According to TASK, C7H8Cl2O4 (#5) has a calculated E_gap of 4.4 eV.
At the r²SCAN-L level, Ta2Pt3S4Se6 (#156) shows a calculated E_gap of 0.0 eV.